Simulation summary

Compound & Space group & System & Functional & Remark & E_f [eV] \\
\hline
Au5Ag6Sn & Immm & neutral Au vacancy (site 2 of 3), 36-atom cell, from the pure elements & r²SCAN+SOC & doubtful: it includes the strain energy of another functional's geometry & 0.88 \\